Simulation summary

Compound & Space group & Case & Functional & Ionization energy [eV] & expt. \\
\hline
rock-salt NaF & Fm-3m & (001) surface, 9.3 Å film & revPBE+D3(BJ) & 6.70 & - \\
rock-salt AgCl & - & (001) slab, 8.4 Å film & LDA & 5.94 & AgCl (Fm-3m): ionisation energy = 7.55 eV (UPS) \\
Al$_2$PAs & R3m, no. 160 & (11-20) slab, 3.9 Å film & PBE & 6.04 & - \\
AlSe & C2/m & sheet, 2 layers & rev-vdW-DF2 & 5.23 & - \\